First-principles data

| Crystal | System | Theory | Remark | Result |
|---|---|---|---|---|
| amorphous Si3N4 with 4.3 NH2 and 4.3 NH per nm², carrying the product of N-H* + RuCp2 → N-Ru(C5H5)* + CpH | reaction Ru(C5H5)* + H2 → RuH* + CpH, 1.16 nm² periodic slab model | r2SCAN+rVV10 | not checked against measurements; from a constrained structure, not a true saddle; its edge-sharing tetrahedra may be unusually reactive; one patch of a glass that a learned potential made; the reference surface relaxed to a lower form; the slab has a lower form; the surface rearranged as it relaxed | reaction barrier from the adsorbed state 0.72 eV; energy of the transition state with respect to the separated reactants 0.63 eV |
| F_O in a-InGaZnO$_{4}$ | charge -1, as a fluoride ion, with two electrons trapped near it, with F bonded to Ga at 2.11 Å, In at 2.27 Å, In at 2.44 Å, In at 2.48 Å | r2SCAN | a learned potential made the glass; in a larger cell the conduction band may take its electrons | wavenumber of the highest harmonic normal mode of the defect in a frozen host 305 cm⁻¹; atoms-in-molecules (AIM) charge on that fluorine atom -0.82 e |
| an extra F atom in amorphous Ti35Si22N43 | in one cell, at the most stable site, with nearby atoms Ti 1.99, Ti 2.10, N 2.69 Å away | r2SCAN | a learned potential made the glass | lowest of the three local vibrational mode (LVM) frequencies of F in the frozen host 123 cm⁻¹; ν$_{2}$ of F (fixed host, ν$_{1}$ ≤ ν$_{2}$ ≤ ν$_{3}$) 275 cm⁻¹; F vibrational frequency (frozen host, highest of three modes) 352 cm⁻¹ |
| gas-phase ion-pair formation e⁻ + Cl2 → Cl⁺ + Cl⁻ + e⁻ | parent molecule: chlorine | ωB97M-V//ωB97X-D3(BJ) | not checked against measurements | thermochemical threshold E$_{th}$(0 K) 11.90 eV |